Calculated properties

With DFT-PBE, we obtain for the (100) surface of CoPd (space group C2/m) (4.4 Å film) a surface formation energy of 1.5 J/m².
Calculations on rhombohedral GeSb₂Se₄ (space group #160) with r2SCAN+rVV10 (remark: doubtful: it includes the strain energy of another functional's geometry) yield a formation energy from the elements of -0.2 eV/atom.
Calculations on an aluminum dopant on a germanium site (next to 1 Mo, 5 Si and 4 W) in monoclinic W₂MoGe₂Si₄ (space group #8) (1 in 6) with PET-OMat-S (machine-learned potential) yield a substitution energy of -0.6 eV.
Calculations on a neutral gallium antisite on the arsenic site (site 3 of 3) in monoclinic ordered In₀.₇₅Ga₀.₂₅P₀.₂₅As₀.₇₅ (space group #6) (32-atom cell, from the pure elements) with DFT-PBE yield a formation enthalpy of 1.8 eV.
With r2SCAN+D3(BJ), we obtain for an atomically thin sheet of orthorhombic Bi₂Se₃ (space group #62) (2 layers) an ionization energy of 5.5 eV.
Calculations on a (0 1 0)-oriented surface of orthorhombic Cd₃SSeTe (space group #44) (8.9 Å film) with PET-OMAD-S (machine-learned potential) yield a surface formation energy of 0.3 J/m².
With DFT-PBE, we obtain for a (1 1 0)-oriented surface of beta-Ga₂O₃ (space group #12) (9.0 Å film) a z_max − z_min of the slab's atomic positions of 8.252 Å.
Calculations on tetragonal ordered AuBr₀.₅Cl₀.₅ (space group #119) with DFT (LDA) yield a hole effective mass m_h* harmonically averaged over directions of 0.239 mₑ and an AuCl–AuBr mixing energy (I41/amd endmembers as reference) of -0.292 meV/atom.
Calculations on a (101̄0)-oriented surface of NiAs-type CrSb (3.4 Å film) with DFT-PBEsol yield a density of states N(E) averaged over approximately E_F ± 0.2 eV of 0.866 states/eV per atom, a spin polarisation in the vicinity of the Fermi level of 48.23 % and a max. atomic spin moment m_s of 3.078 Bohr magnetons.
With DFT-PBE, we obtain for a (1 0 0)-oriented surface of tetragonal K₃PtO₂ (space group #136) (6.3 Å film) a surface formation energy of 0.4 J/m².
With PET-OMat-S (machine-learned potential), we obtain for RuPdSi4 (space group R-3m) a lowest zone-center optical phonon frequency (negative if imaginary) of 60.04 1/cm.
Calculations on a (0 1 0)-oriented surface of orthorhombic ordered Sn₀.₅Si₀.₅O₂ (space group #65) (6.5 Å film) with DFT (LDA) (remark: doubtful: it includes the strain energy of another functional's geometry) yield a surface formation energy of 1.3 J/m².
Calculations on a neutral Al-on-Ag antisite in RuNiAgAl2 (space group I4mm) (25-atom cell, from the pure elements) with DFT-PBE yield a formation enthalpy of -1.8 eV.
With DFT-PBEsol, we obtain for a (0 0 1)-oriented surface of orthorhombic FeSb₂ (space group #58) (7.8 Å film) (remark: doubtful) an average nearest-neighbour interatomic distance of 2.463 Å, a z_max − z_min of the slab's atomic positions of 6.177 Å and a shortest interatomic distance d_min of 2.430 Å.
Calculations on a neutral Si vacancy in TiSi (space group Cmmm) (32-atom cell, Ti-rich) with DFT-PBEsol yield a formation enthalpy of 1.0 eV.
Calculations on a (1 1 1)-oriented surface of fluorite-type CoSi₂ (18.4 Å film) with DFT-PBEsol yield a surface formation energy of 1.7 J/m².